rev-vdW-DF2 gives the decomposition of adsorbed SiHF<sub>2</sub> to adsorbed SiHF and adsorbed F on the silicon-terminated (10-11) face of hexagonal MoSi<sub>2</sub> a Si-F distance in the transition state (breaking bond) of 1.71 Å, a magnitude of the transition state's imaginary frequency (rigid slab) of 30 cm-1, a net Bader charge on the adsorbate in the transition state of -0.33 e and a zero-point correction to the forward barrier of 0.01 eV. rev-vdW-DF2 predicts that the reaction SiF2CH3* → SiFCH3* + F* on Ir(111) has a Si-F distance in the transition state (breaking bond) of 2.44 Å, a magnitude of the transition state's imaginary frequency (rigid slab) of 194 cm-1, a net Bader charge on the adsorbate in the transition state of 0.17 e and a zero-point correction to the forward barrier of -0.05 eV. rev-vdW-DF2 gives the reaction SiFCH3* → SiCH3* + F* on Si-terminated C54-TiSi2(111) a Si-F distance in the transition state (breaking bond) of 2.27 Å, a magnitude of the transition state's imaginary frequency (rigid slab) of 166 cm-1, a net Bader charge on the adsorbate in the transition state of -0.64 e and a zero-point correction to the forward barrier of -0.03 eV. rev-vdW-DF2 predicts that SiF<sub>2</sub>CH<sub>3</sub>_ad → SiFCH<sub>3</sub>_ad + F_ad on PtSi (011) (Si-terminated, axes b < a < c) has a Si-F distance in the transition state (breaking bond) of 2.27 Å, a magnitude of the transition state's imaginary frequency (rigid slab) of 73 cm-1, a net Bader charge on the adsorbate in the transition state of -0.15 e and a zero-point correction to the forward barrier of -0.03 eV. rev-vdW-DF2 gives loss of one F atom from adsorbed SiF<sub>2</sub>I to the surface, forming SiFI* and F*, on Si-terminated NiSi<sub>2</sub>(111) a Si-F distance in the transition state (breaking bond) of 1.81 Å, a magnitude of the transition state's imaginary frequency (rigid slab) of 93 cm-1, a net Bader charge on the adsorbate in the transition state of -0.36 e and a zero-point correction to the forward barrier of -0.04 eV. rev-vdW-DF2 gives SiF(CH<sub>3</sub>)<sub>3</sub>(a) → Si(CH<sub>3</sub>)<sub>3</sub>(a) + F(a) on the W(110) facet a Si-F distance in the transition state (breaking bond) of 1.78 Å, a magnitude of the transition state's imaginary frequency (rigid slab) of 131 cm-1, a net Bader charge on the adsorbate in the transition state of -0.32 e and a zero-point correction to the forward barrier of -0.05 eV. rev-vdW-DF2 gives loss of one F atom from adsorbed SiHF<sub>3</sub> to the surface, forming SiHF<sub>2</sub>* and F*, on Si-terminated NbSi<sub>2</sub>(10-12) a Si-F distance in the transition state (breaking bond) of 2.67 Å, a magnitude of the transition state's imaginary frequency (rigid slab) of 400 cm-1, a net Bader charge on the adsorbate in the transition state of -1.06 e and a zero-point correction to the forward barrier of -0.08 eV.